* ScGe (scandium germanide) in Cmcm, No. 63, (010) surface, 10.1 Å thick layer: GGA-PBE average DOS within approximately ±0.2 eV of the Fermi level 0.595 states/eV per atom
* (100) As₂Ga₅PSb₂ surface in Imm2, No. 44, 6.3 Å thick layer: BLYP EA 4.08 eV